Computed values

Lu4Ag2LiCuS8 [Cm], -1.5% biaxial strain in the (001) plane / PBEsol (remark: doubtful) / conduction-band effective mass 0.75 m_0
ordered Ge0.5Si2.5N4 [Pm], +2.4% biaxial strain in the (010) plane, other dimensions held / GFN1-xTB (tight binding) / conduction-band effective mass 0.90 m_0
GaAl5As6 [Pmm2] / GLLB-SC (remark: doubtful) / conduction-band effective mass 0.35 m_0
LaLuGeI2, sheet, +2.4% biaxial strain in its plane / PBE / conduction-band effective mass 0.28 m_0
HgZn5Se6 [Pm], +2% biaxial strain in the (001) plane / LDA / conduction-band effective mass 0.05 m_0
GeBr4 [P-43m], +4.5% biaxial strain in the (001) plane, other dimensions held / r²SCAN+D3(BJ) (remark: doubtful) / conduction-band effective mass 0.67 m_0
ordered Cd0.5Zn0.5In2O4 [F-43m] / MS2 / conduction-band effective mass 0.18 m_0
LiI [P63mc], -2.25% biaxial strain in the (0001) plane, other dimensions held / PBE+D3 / conduction-band effective mass 0.34 m_0